With HSE06, we obtain for AuPbZr (P-6m2) a formation energy of -0.21 eV/atom.
Calculations on CrIrRu₅Ti (Amm2) (at 8 GPa) with PET-OMat-S (machine-learned potential) (remark: without LO-TO splitting) yield a highest Γ-point phonon frequency of 245 cm⁻¹.